DFT results

1. Zr2MnRh in P4/mmm, no. 123, (110)-oriented surface, film thickness 11.3 Å: DFT-r2SCAN (remark: doubtful) WF 3.86 eV
2. Fe6Co, (11-20) film, about 10 Å thick ({321} on the underlying cubic axes), with Ru for the outermost Fe: DFT (LDA) WF 4.82 eV
3. MoRuGe in P-6m2, no. 187, (11-20)-oriented surface, film thickness 6.3 Å: HSEsol+SOC WF 4.66 eV
4. PbTe, film with its surfaces parallel to the (11-20) planes, thickness t ≈ 11 Å: DFT-r2SCAN WF 4.37 eV
5. Zr2CoGe in P2_1/m, no. 11, (100)-oriented surface, film thickness 10.1 Å: HISS WF 3.46 eV
6. CrRh3 in P-6m2, no. 187, (11-20)-oriented surface, film thickness 4.0 Å: r2SCAN+rVV10 WF 4.47 eV
7. HfNiGe2 in Pmn21, (100) surface, 7.8 Å film: r2SCAN+rVV10 WF 4.33 eV
8. Ti2NbCN2 in I4mm, no. 107, (110)-oriented surface, film thickness 6.4 Å: DFT-PBEsol WF 3.12 eV
9. LaRhAsF in P4/nmm, (101) surface, 10.9 Å film: MS-B86bl WF 3.54 eV
10. Nb2B3 in Cmcm, no. 63, (001)-oriented surface, film thickness 9.3 Å: DFT-PBEsol WF 4.24 eV
11. VNi, film with its surfaces parallel to the (110) planes, approximately 9 Å thick, {100} in cubic notation, with platinum replacing the outermost nickel: TM WF 4.83 eV
12. Ti2CrIr in Fm-3m, no. 225, (110)-oriented surface, film thickness 8.6 Å: DFT-r2SCAN WF 4.52 eV